## Mo<sub>2</sub>S<sub>3</sub>Se, two-dimensional structure, uniaxial strain ε<sub>xx</sub> = -0.75%, x ∥ shortest lattice vector
DFT (r2SCAN) results
remark: doubtful
hole effective mass (harmonic mean over directions): 3.038 m0

## SnSi<sub>2</sub>Ge<sub>3</sub> (Cm), ordered Cm structure
DFT (r2SCAN) results
hole effective mass (harmonic mean over directions): 0.110 m0
total-energy difference E − E(ordered Imm2): 16.33 meV/atom

## beta-Si<sub>3</sub>N<sub>4</sub>, at p = 6 GPa
GFN1-xTB (tight binding) results
hole effective mass (harmonic mean over directions): 1.635 m0

## WMoSe4 (C2/m), -3% uniaxial strain along [010]
optB88-vdW results
hole effective mass (harmonic mean over directions): 0.940 m0

## PbAl<sub>2</sub>HfO<sub>6</sub> (Imm2)
PW91 results
hole effective mass (harmonic mean over directions): 1.302 m0

## GaB<sub>4</sub>N<sub>5</sub> (R3m), (10-10) biaxial strain, ε = -1%
DFT (r2SCAN) results
hole effective mass (harmonic mean over directions): 0.900 m0
total energy per atom referenced to zero strain: 3.894 meV/atom
avg. in-plane stress (+ = tension): -8.598 GPa

## Bi<sub>5</sub>Sb<sub>3</sub>Se<sub>12</sub> (Pm)
r2SCAN+D3(BJ) results
hole effective mass (harmonic mean over directions): 1.353 m0

## MgZn<sub>3</sub>O<sub>4</sub> (Cc)
DFT (LDA) results
hole effective mass (harmonic mean over directions): 0.717 m0